Computed values

Mg4Cu3As4 [P-42m], (001) surface
functional: RPBE
adsorption energy of intact H2O (RPBE): -0.61 eV
final-state energy E_FS for H2O dissociation (adjacent fragments, RPBE): 0.23 eV